{"formula": "Nb2CN", "sg": "P-3m1", "case": "-0.75% biaxial strain in the (10-10) plane", "xc": "GGA-PBEsol", "electronic DOS in a window of about ±0.4 eV centered on the Fermi energy [states/eV per atom]": 0.392, "E_strain [meV atom⁻¹]": 2.598, "average of the two in-plane principal stresses (tension taken as positive) [GPa]": -5.059}
{"formula": "Cu4Ge2SeSTe4", "sg": "Cm", "xc": "MS2", "electronic DOS in a window of about ±0.4 eV centered on the Fermi energy [states/eV per atom]": 0.287}
{"formula": "TaRuCu4", "sg": "F-43m", "xc": "r²SCAN", "polycrystalline Poisson's ratio ν (Hill average)": 0.336, "longitudinal acoustic velocity (polycrystalline average) [km s⁻¹]": 5.290, "isotropic aggregate VS [km s⁻¹]": 2.630, "θD from the mean sound velocity [K]": 378.2}
{"formula": "Sr2ScAuO6", "sg": "Fm-3m", "case": "at a pressure of 9 GPa", "xc": "HSE06+BSE", "ground-state direct-exciton binding energy [eV]": 0.887, "index of refraction n at a wavelength of 589 nm accounting for electron-hole attraction": 2.377}
{"formula": "MgSc2Fe", "sg": "P4/mmm", "case": "+2% (001) biaxial strain", "xc": "HSE12", "V/N [A^3/atom]": 19.7}
{"formula": "TiPtAl2", "sg": "P4/mmm", "xc": "MS-PBEl", "formation energy per atom [eV per atom]": -0.77}
{"formula": "SnGe5S6", "sg": "P2/m", "xc": "mBEEF", "remark": "doubtful: it includes the strain energy of another functional's geometry", "formation energy per atom [eV per atom]": -0.12}
{"formula": "MgZrFeGe2", "sg": "C2/m", "xc": "r²SCAN", "crystallographic density Dx [g/cm3]": 6.340, "⟨dNN⟩ [Å]": 2.497, "cell parameter a [Å]": 9.919, "b [Å]": 3.973, "c-axis length [Å]": 9.550, "∠(a, c) of the conventional cell [deg]": 118.2}